First-principles data

We ran DFT (PBEsol) on Ga4NbSe8 in C2/m and found that its formation energy from the elements is -0.49 eV/atom.

We ran SevenNet-0 (machine-learned potential) on MoAl8 in I4/mmm (remark: doubtful: it relaxed to a cell whose proportions differ from the given one's by over 8%) and found that its formation energy from the elements is -0.19 eV/atom.

We ran r²SCAN+rVV10 on ScFe2CoC in P4/mmm and found that its formation energy from the elements is -0.05 eV/atom.

We ran r²SCAN+D3(BJ) on TaPtSSe3 in P3m1 and found that its formation energy from the elements is -0.72 eV/atom.

We ran DFT (PBEsol) on Mn2Pt3Ni2 in R3m and found that its formation energy from the elements is 0.01 eV/atom.

We ran r2SCAN meta-GGA on Cr2Pd2AgAu3 in Fmmm and found that its formation energy from the elements is -0.12 eV/atom.

When YbMn2Sn2 in I4/mmm is calculated with MS-B86bl (remark: not the ground state; doubtful), the formation energy from the elements is -0.25 eV/atom.

When Co7CuNi2 in P3m1 is calculated with DFT (PBEsol), the formation energy from the elements is 0.02 eV/atom.

We ran PET-OMat-S (machine-learned potential) on Ta4AlGa in Cmmm and found that its formation energy from the elements is -0.13 eV/atom.

We ran r2SCAN meta-GGA on ZrCrP in Pnma and found that its formation energy from the elements is -1.02 eV/atom.

When CdHfSiO5 in C2/c is calculated with r2SCAN meta-GGA, the formation energy from the elements is -2.94 eV/atom.

When CaInVF6 in P312 is calculated with HSE06 hybrid DFT, the formation energy from the elements is -3.22 eV/atom.

We ran r2SCAN meta-GGA on Cd3Mg2Te5 in R3m and found that its formation energy from the elements is -0.76 eV/atom.

We ran DFT (PBEsol) on Ba2SiS4 in Ama2 and found that its formation energy from the elements is -1.63 eV/atom.

When Ag2Cu7 in P-31m is calculated with HSE06 hybrid DFT, the formation energy from the elements is 0.07 eV/atom.

We ran MACE-MPA-0 (machine-learned potential) on HfMn2AsP in P4/mmm (remark: doubtful: it relaxed to a cell whose proportions differ from the given one's by over 8%) and found that its formation energy from the elements is -0.58 eV/atom.

When VTaSiC3 in P3m1 is calculated with DFT (PBEsol), the formation energy from the elements is 0.10 eV/atom.

We ran r²SCAN+D3(BJ) on ZrPtSe4 in P2/m and found that its formation energy from the elements is -0.91 eV/atom.

We ran TPSS on InAl5AsSb5 in P3m1 (remark: doubtful: it includes the strain energy of another functional's geometry) and found that its formation energy from the elements is -0.14 eV/atom.

When TaTiRu3Co3 in P-4m2 is calculated with rVV10 (remark: doubtful: it includes the strain energy of another functional's geometry), the formation energy from the elements is -0.20 eV/atom.

We ran vdW-DF-cx on HgZn2S2Se in R3m (remark: doubtful: it includes the strain energy of another functional's geometry) and found that its formation energy from the elements is -0.66 eV/atom.

When A15 Nb3Te is calculated with PET-OMAD-S (machine-learned potential), the formation energy from the elements is -0.23 eV/atom.

We ran optPBE-vdW on Pd2NiSn4 in C2/m and found that its formation energy from the elements is -0.31 eV/atom.

We ran SCAN on BaHfTa2O8 in P-3m1 and found that its formation energy from the elements is -3.31 eV/atom.

When CoInCu4 in Pm is calculated with DFT (PBEsol), the formation energy from the elements is 0.17 eV/atom.

We ran DFT (PBEsol) on CoPt3 in Cmmm and found that its formation energy from the elements is -0.03 eV/atom.

When AgCuIn4 in C2/m is calculated with HSE06 hybrid DFT (remark: doubtful: it includes the strain energy of another functional's geometry), the formation energy from the elements is 0.00 eV/atom.

We ran PET-OMAD-S (machine-learned potential) on Ag4B4TeSSe6 in P1 and found that its formation energy from the elements is -0.06 eV/atom.

When Ba3CaSn2O9 in P-3m1 is calculated with DFT (PBEsol), the formation energy from the elements is -2.26 eV/atom.

When Pb4HgSe5 in I4/mmm is calculated with OFR2 (remark: doubtful: it includes the strain energy of another functional's geometry), the formation energy from the elements is -0.51 eV/atom.

When MgIrLi2 in F-43m is calculated with DFT (PBEsol), the formation energy from the elements is -0.07 eV/atom.

We ran DFT-LDA on Ba5Bi2OSe in P4/mmm (remark: doubtful: it includes the strain energy of another functional's geometry) and found that its formation energy from the elements is -1.60 eV/atom.